Simulation summary

## clean (110) surface of molybdenum, surface Mo atom (bonded to 10 Mo, and to C of the adsorbate; level with the adsorbate-free surface's top heavy atom) beside intact adsorbed 1,2,4-triazole, coverage 0.89 per nm²
r2SCAN ΔSCF on r2SCAN+rVV10 geometries results
remark: its lab check passed, but had no case like this
Mo 3d5/2 XPS peak position on a Fermi-referenced binding-energy scale calibrated with one measured line: 227.70 eV
ΔE_B(Mo 3d5/2) relative to the substrate line: -0.20 eV
initial-state part of BE(Mo 3d5/2) − BE(substrate Mo 3d5/2): -0.09 eV
final-state relaxation term in BE(Mo 3d5/2) − BE(substrate Mo 3d5/2): -0.11 eV